Crystal  System  Theory  Remark  Electrostatic potential difference Δφ at reaction coordinate s = 0.24 Å, vacuum above minus below [V]  Electrostatic potential difference Δφ at reaction coordinate s = 0.48 Å, vacuum above minus below [V]  Electrostatic potential difference Δφ at reaction coordinate s = 0.71 Å, vacuum above minus below [V]  Electrostatic potential difference Δφ at reaction coordinate s = 0.95 Å, vacuum above minus below [V]  Electrostatic potential difference Δφ at reaction coordinate s = 1.17 Å, vacuum above minus below [V]  Electrostatic potential difference Δφ at reaction coordinate s = 1.43 Å, vacuum above minus below [V]
a CuInP2S6-type monolayer of CuInP2S6  at -2% biaxial strain, uniform polarization reversal at fixed lattice, starting with the dipole pointing up, s is the path length over all atoms  r2SCAN+rVV10  not checked against measurements  0.42  0.35  0.27  0.18  0.09  0.00